wurtzite aluminum nitride (P63mc), substitutional O on the N site next to substitutional Si on the Al site, charge -1, spin 1/2, about Cs symmetry, nucleus: Al with 4 N at 1.87 to 1.91 Å, 5.13 Å from the atom with the most spin, mean of 2 alike; r²SCAN on HSE06 geometries (remark: the isotropic part lacks core polarization); ²⁷Al Fermi contact coupling A_iso: 20.5 MHz; ²⁷Al anisotropic hyperfine constant b (A∥ = a + 2b): 0.92 MHz
alpha-aluminum oxide, substitutional Hf on the Al site next to an Al monovacancy, charge -1, spin 1/2, about C1 symmetry, nucleus: Al with 6 O at 1.85 to 1.94 Å, 1.89 Å from the atom with the most spin; DD-PBE0 on HSE06 geometries; aluminum-27 nuclear quadrupole coupling eQV_zz/h: -3.79 MHz; atomic spin population (Voronoi partitioning): -0.005 electrons
Al3Ru2 (I4/mmm), Fe diffusion via vacancies, Al-site substitutional–vacancy pair, vacancy also on the Al site; PBEsol on r²SCAN geometries (remark: not checked against measurements); binding energy of the solute–vacancy pair (positive values mean binding): 0.15 eV
the transition state for diffusion of N into the stepped Ru(10-15) surface, the most weakly bound atom of an adsorbed layer of 9.9 N atoms/nm² (10 per cell), with the others left on the surface, between its most stable site on the surface and that up to 2.15 Å deep; rev-vdW-DF2 (remark: the saddle leads to a state with another adatom moved); largest atomic displacement in the host lattice caused by all the cell's nitrogen atoms together: 0.71 Å; lattice distortion energy of the host per cell, induced by all N atoms together: 5.18 eV
interstitial O near the interface of HfO2 on Si(001), 7.8 Å into the Si from interface 2, the lower (001) face of Si against HfO2, bonded to 2 Si at charge 0; HSE (remark: one site in one model; shallow levels aren't counted); stable charge state throughout the Si band gap: 0.00 e
Ir atom inserted into amorphous Nb2O5, charge state +2, averaged over the lowest-energy site in each cell; r²SCAN (remark: this method missed its lab check; a learned potential made the glass; charge or spin leaves the guest in some cells); distance from Ir to its nearest neighbor: 2.01 Å
O vacancy near the interface of an amorphous HfO2 layer on a WS2 monolayer, z = 1.6 Å into a-HfO2 (z = 0 at interface 2), bonding neighbors: 3 Hf; HSE06+D3(BJ) (remark: one site in one model); spin-only total magnetic moment of the supercell, charge state 0: 0.00 μ_B; d(Hf–Hf), shortest across the vacancy in the 0 charge state: 3.12 Å; largest Hirshfeld atomic magnetic moment, on Hf, in charge state 0: -0.05 μ_B
rupture of the silicon–oxygen bond of the low-k organosilicate model compound Si(CH3)F2-OSiH3 by the combined action of HF and H3O⁺ in an aqueous medium, microsolvated by 3 additional H2O, c(preassociated etchant) = 1 mol/L, associative path; ωB97M-V/SMD//B3LYP-D4 (remark: this method missed its lab check); E_elec(RC) rel. to isolated reactants: -19.7 kJ/mol; electronic energy of the first transition structure (Si–F formation accompanied by H transfer) measured from the reactants at infinite separation: -6.7 kJ/mol; relative electronic energy of the first intermediate (adduct, separated reactants = 0): -18.8 kJ/mol; electronic energy of the second saddle point (2 H transferred) relative to the separated-reactant asymptote: -5.8 kJ/mol; ΔE_el(separated reactants → adduct IM2): -18.5 kJ/mol; electronic energy of TS3 (Si-O bond cleavage) relative to the separated reactants: -16.4 kJ/mol
bilayer of PtSSe (S-Pt-Se from the bottom) in AbC AcB stacking, atomic planes listed from the bottom, A/B/C for anions and a/b/c for cations; rev-vdW-DF2 (remark: not checked against measurements); ΔV (top vacuum − bottom vacuum): 1254.4 mV; frequency of the shearing vibration between rigid layers: 18.1 cm^-1; rigid-layer compressional mode frequency: 28.5 cm^-1
GaSb (F-43m), recoiling Sb atom, bonded to 4 Ga, 144-atom cell at 0 K, kicked along [-0.08 -1 -0.75], 33° from pointing at a bonded neighbour, on a line that passes 0.7 Å from the Sb atom 4.3 Å ahead, one trajectory after a recoil of 17.2 eV; HSE06 on r²SCAN geometries (remark: not checked against measurements); excess energy of the relaxed damaged cell over the undamaged cell: 4.39 eV
HCl/hydroxylated Y2O3(111) (bixbyite, 3.1 HCl per nm² adsorbed on a surface with 3.1 bridging OH per nm²), reaction HCl(g) → HCl(surface, split or whole), surface unit cell of 1.94 nm²; RPBE//r²SCAN+rVV10 (remark: not checked against measurements; a rebuilt layer, which a real surface needn't reach); average reaction energy from zero to this coverage: -1.53 eV; mean reaction energy between 2.1 nm⁻² and this coverage: -1.25 eV
amorphous Ga-Zn oxide (Ga:Zn = 1:5), O atom (neighbours Zn at 1.90 Å (which has 4 O), Zn at 1.96 Å (3 O), Zn at 2.01 Å (4 O); 1.62 Å from the defect) at an O vacancy holding one H (charge 0; as H on metal; the missing O was bonded to 2 Ga and 1 Zn; nearest metals Ga at 1.9 Å, Ga at 2.1 Å, Zn at 2.5 Å, Zn at 2.8 Å and Zn at 2.8 Å); LAK on r²SCAN geometries (remark: not checked against measurements; a learned potential made the glass; it may ionize in a larger cell; this form is never the stable one in HSE06); A_iso(¹⁷O): -44.6 MHz; smallest-magnitude ¹⁷O A-tensor principal component: -30.7 MHz; intermediate-magnitude ¹⁷O A-tensor principal component: -31.4 MHz; largest-magnitude principal component of the oxygen-17 hyperfine interaction: -71.7 MHz
gas-phase silylation transition structure for Hf(N(CH3)2)4 + SiH2Cl2 → Hf(N(CH3)2)3(SiHCl2) + HN(CH3)2, step 1 of 2 on the singlet surface; ωB97X-D3(BJ); hafnium–nitrogen distance for the bond that the reaction cleaves: 2.18 Å; Mayer bond order of the Hf–N bond broken in the reaction: 0.65; hydrogen–silicon distance for the bond that the reaction cleaves: 1.86 Å; Mayer bond order of the H–Si bond broken in the reaction: 0.76; r(Hf–Si) for the bond made in the reaction: 4.28 Å; Hf-Si Mayer bond order (bond formed by the reaction): 0.04
chlorine-covered α-cristobalite SiO2(101) at 4.9 Cl atoms/nm², etch step (*O)3SiCl + HF(g) + NH3(g) → (*O)2SiClF + *OH + NH3(g) (HF breaking the Si-O back bond, with NH3 as the proton's relay), 1.63 nm² supercell; HSE06-D3(BJ)//r²SCAN+rVV10 with a ωB97M-V cluster correction (remark: r2SCAN+rVV10 missed its lab check on barriers); activation energy E_a with respect to the adsorbed reactant state: 0.73 eV; relative TS energy (separated reactants = 0): -0.14 eV; reverse activation barrier with respect to the adsorbed final state: 0.26 eV
the gas-phase ligand exchange TaH(CH3)2Cl2 + AlH3 → TaH2(CH3)Cl2 + AlH2(CH3); transition-state theory with Eckart tunneling on ωB97M-V//ωB97X-D3(BJ) (remark: not checked against measurements; overstated, as the saddle lies below the reactants); log10 rate constant (cm3 molecule-1 s-1, 100 °C, high-P limit): -9.8; log10 rate constant (cm3 molecule-1 s-1, 200 °C, high-P limit): -10.5; log10 rate constant (cm3 molecule-1 s-1, 300 °C, high-P limit): -11.1; log10 rate constant (cm3 molecule-1 s-1, 400 °C, high-P limit): -11.5
the first transition state in the aqueous cleavage of the Si-N bond of SiF3-NHSiH3 (a cluster model of silicon nitride) by acid hydrolysis with H3O⁺, 4 further explicit waters, etchant at 1 mol/L, associative path; at this point: Si-O forms; B3LYP-D4/C-PCM; distance between the central Si and the leaving N: 1.684 Å; imaginary frequency magnitude: 132 cm^-1; r(Si–O, forming): 2.238 Å; ∠(forming bond, bond to LG): 84 deg
ruthenium(IV) oxide (P42/mnm), rutile type, tensile loading in the [110] direction, transverse and shear stresses relaxed; r²SCAN (remark: run without spin, though a magnetic state lies lower at the highest stress; past the first instability in r2SCAN); minimum eigenvalue of the acoustic tensor at 5% tensile strain: 33.6 GPa; minimum eigenvalue of the acoustic tensor at 6.2% tensile strain: 34.6 GPa; minimum eigenvalue of the acoustic tensor at 8.8% tensile strain: 22.3 GPa
clean TiO2 anatase (101), ordered monolayer of the thiol C6HF5S (R-SH → RS* + H*, R = pentafluorophenyl, H* on a surface anion), surface density 2.58 molecules per nm², 1 in each cell; optB88-vdW on rev-vdW-DF2 geometries (remark: this kind of calculation missed its lab check; such changes were mostly too negative); coating-induced work function change Δφ from the vacuum level shift under flat-band conditions: 0.35 eV
reaction RhCl(CO)* → RhCl* + CO* on Si-terminated MnP-type RhSi(011) (axes b < a < c) precovered with 3.8 Cl per nm², 1.58 nm² surface supercell; rev-vdW-DF2 (remark: this method puts whole depositions too far uphill); Δ_rE for separately adsorbed species: 0.29 eV
bare RuAl(110), ordered monolayer of the phosphonic acid C11H25O4P (R-PO(OH)2 → RPO3H* + ½ H2, R = 11-hydroxyundecyl); rev-vdW-DF2 (remark: not checked against measurements; r2SCAN+rVV10's magnetism here may be an artefact; a small difference, which magnifies errors); grafting energy per additional molecule between grafting densities of 3.19 and 3.99 nm⁻² (negative = favourable): -2.5 eV
the reaction Si2H6* → 2 SiH3* on Ni/Si-terminated NiSi(111) precovered with 1.9 Me-amd per nm², 1.54 nm² cell, Me-amd: N,N'-dimethylacetamidinate; rev-vdW-DF2 (remark: this method missed its lab check on clean surfaces' barriers; an adsorbed state may be short-lived; the search may have missed a lower arrangement of the layer; the barrier may be far too high, as the top wasn't joined to the reactant; getting through the layer probably has a higher barrier; no saddle, as the path falls straight to the products); activation energy along the proposed path, from the adsorbed reactant: 0.44 eV
non-crystalline In–Ga–Zn oxide with [In]:[Ga]:[Zn] = 3:2:1, Ga atom (bonded to 4 O; 2.38 Å from the defect) at interstitial H (charge -1; as H on metal; nearest metals Ga at 1.7 Å, Zn at 1.7 Å, Ga at 2.4 Å, In at 2.9 Å and In at 2.9 Å); LAK on r²SCAN geometries (remark: such values missed their lab check; a learned potential made the glass; usually not the lowest form at this charge); ⁷¹Ga C_Q: 19.5 MHz
gas-phase reaction of PtF6 with (CH3)3CNH2 to form Pt((CH3)3CNH)F5 by proton transfer and HF elimination; PW6B95-D3(BJ)//ωB97X-D3(BJ) (remark: the same calculation in ωB97M-V missed its lab check on activation energies; strong spin-orbit coupling is left out); transition-state enthalpy relative to the separated reactants at 298 K for the triplet pathway: -88.0 kJ/mol
CH2NCHCH* → CHCHN* + CH2* on Al-terminated Ni2Al3(10-11); rev-vdW-DF2 (remark: not checked against measurements); Δ_rE for separately adsorbed species: -0.79 eV